Q: What does r²SCAN give for an O atom (bonded to 2 In and 2 Ga; 3.16 Å from the defect) at an O vacancy holding one H (charge -1; as H on metal; the missing O was bonded to 2 In and 1 Ga; nearest metals Zn at 1.7 Å, In at 2.0 Å, In at 2.5 Å, Zn at 3.0 Å and Ga at 3.5 Å) in amorphous InGaZnO4 (cooled at 270 K/ps) (remark: not checked against measurements; a learned potential made the glass; it may ionize in a larger cell; metals trap two of the electrons, and in HSE06 such forms are almost never as stable as charge +1; without the cell's charged background, about 0.2 eV higher per unit of positive charge; with the core hole its sign may differ)?
A: The initial-state O 1s binding-energy shift (relative to its element's mean in the defect-free film) is 0.51 eV and the initial-state O 1s binding-energy shift (relative to the same atom without the defect) is 0.06 eV.